Nb3Co3Pt2 (Pmm2) / GGA-PBEsol / V/N: 14 Å3/atom
HfTiNbGe (P4mm) / PET-MAD-S 1.6 (machine-learned potential) / lowest optical phonon frequency at Γ (imaginary shown as negative): 119.3 1/cm
WTi2Si2C5 (R3m) / r²SCAN / DOS within ~0.2 eV of EF: 0.325 states/eV per atom
RbHgTlCl6 (P312) / PET-OMAD-S (machine-learned potential) / bulk modulus K: 15 GPa
Ba5Sb2OSe (P4/mmm) / HSE / formation enthalpy: -1.8 eV per atom
Cu2ZnGeS3Te (P1), P = 4 GPa / r²SCAN / theoretical band gap: 0.4 eV
SmFeSi (P4/nmm) / GGA-PBEsol / formation enthalpy: -0.6 eV per atom
LaYO3 (R3) / SevenNet-l3i5+D3(BJ) (machine-learned potential) (remark: doubtful: a label or description may not fit the structure that was computed) / relative energy vs. the R-3 ordering with 61% heteroatomic pairs: 3.723 meV per atom
BaZn2Bi2 (P-3m1) / HSE12s / theoretical band gap: 0.0 eV
MgTiCl6 (P3) / HISS / electron effective mass: 3.87 m_e
MnRuFeAl (F-43m) / r²SCAN (remark: not the ground state) / magnetization M: 1.5 μB/atom
LaNiBi (P63/mmc) / rMS-RPBEl / theoretical band gap: 0.0 eV